compound, space group, case, functional, remark, formation energy [eV]
Zr2PdSb3, P-4m2, "neutral Pd vacancy, 24-atom cell, from the pure elements", r²SCAN-L, doubtful: it includes the strain energy of another functional's geometry, 0.97